Calculated properties

formula; system; functional; remark; length of the reacting C–H bond in the transition-state structure [angstrom]; length of the reacting H–W bond in the transition-state structure [angstrom]; length of the reacting C–W bond in the transition-state structure [angstrom]
clean (110) surface of tungsten; "reaction Hf(MeCp)2Me(OMe) → C14H19HfO* + H* (by C-H scission; Hf(MeCp)2Me(OMe) = methoxo(methyl)bis(methylcyclopentadienyl)hafnium) at a full inhibitor layer of trimethoxy(propyl)silane (bound by Si(nPr)(OMe)3 → SiC5H13O2* + CH2O* + ½ H2; 2.0 per nm²), 1.48 nm² surface unit cell"; r2SCAN+rVV10; the reference layer relaxed to a lower form; 1.75; 1.87; 2.61